DFT results

With r²SCAN ΔSCF on r²SCAN+rVV10 geometries, we obtain for a Cl atom (in AlCl2; bonded to Al, and to Zn of the surface) of the adsorbed product of the step O-H* + AlCl3 → O-AlCl2* + HCl on hydroxylated wz-ZnO(0001) (5.6 μ-OH nm⁻²) (θ = 0.92 nm⁻²) (remark: its lab check passed, but had no case like this; the slab has an unscreened polarization field; the slab's own field lowers the top's lines by roughly 0.2 eV against the substrate's; the product may have lower forms) a core-level Cl 2p3/2 binding energy (from the vacuum level of the adsorbate-free surface, calibrated to one measured line) of 202.69 eV. Calculations on Be on Al's site in zinc-blende AlAs (F-43m) (in the growth that favours it most, with chemical potentials relative to the elements of -0.1 eV for Be and -0.95 eV for Al) with r²SCAN with HSE06 band edges + a hydrogenic model with r²SCAN's band mass (remark: not checked against measurements) yield a formation energy with Fermi level at valence band top (charge 0) of 1.07 eV. Calculations on the gas-phase dissociative electron attachment e⁻ + HfCl3(OSiMe3) → HfCl3⁻ + OSiMe3 with B2GP-PLYP-D3(BJ)//ωB97X-D3(BJ) (remark: not checked against measurements) yield a thermochemical threshold energy at 0 K of 5.03 eV. Calculations on AlN in the flat-layer P6_3/mmc-type hexagonal structure (planarity imposed), with Mg on 25% and Ta on 12.5% of cation sites (lattice-matched in plane to wurtzite (0001), biaxially strained by +2%, one SQS supercell (Al30Mg12Ta6N48)) with r²SCAN+rVV10 yield an effective coordination number of Al of 4.0, a mean bond length of Al of 1.897 Å, an effective coordination number of Ta of 4.4, a mean bond length of Ta of 1.974 Å, an effective coordination number of Mg of 4.3 and a mean bond length of Mg of 2.025 Å. With r²SCAN+rVV10, we obtain for Co substitutional at the Se site of freestanding single-layer 2H-MoSe2 (remark: a lower bound, as the guest's own compounds aren't counted; not checked against measurements) a formation energy when neutral (Mo-rich, with Co from hcp Co) of 2.88 eV and a formation energy when neutral (Se-rich, with Co from hcp Co) of 3.90 eV. Calculations on a C atom (in CH3O2; bonded to 2 H and 2 O) of reacted HCOOH (turned into CH3O2 (with H from the slab, on Si)) on Si0.5Ge0.5(100)-(2×1) with the dangling bond of every dimer atom saturated by one H (θ = 0.82 nm⁻²) with r²SCAN+rVV10 (remark: one random arrangement of the alloy; other products may be lower) yield a shortest bond length C-H of 1.09 Å, a longest bond length C-H of 1.10 Å, a shortest bond length C-O of 1.40 Å, a longest bond length C-O of 1.42 Å and a height above the adsorbate-free surface's top heavy atom of 2.3 Å. With PBEsol ΔSCF on r²SCAN+rVV10 geometries, we obtain for an N atom (bonded to 2 C and Mo; one of 2 alike) of gaseous bis(tert-butylimido)bis(dimethylamido)molybdenum (Mo(NtBu)2(NMe2)2) (isolated-molecule calculation) (remark: its lab check passed, but lacked some of these elements) a core-level N 1s binding energy (from the vacuum level, calibrated to one measured line) of 403.24 eV and a core-level N 1s binding-energy shift (relative to N bonded to 3 H in gaseous NH3) of -2.28 eV. With r²SCAN-D4/SMD//B3LYP-D4, we obtain for the aqueous cleavage of the Hf-O bond of Hf(OH)3-OTi(OH)3 (a cluster model of doped or mixed HfO2) by HCl (3 extra explicit H2O, [preassociated etchant] = 1 M, via initial coordination of the entering group to the metal) (remark: this method missed its lab check; includes the metal's uptake of water; the metal may hold too few waters; forms with a further bridge, which can be much lower, were left out) a Gibbs energy of the product complex relative to the separated reactants (25 °C) of -31.4 kJ/mol.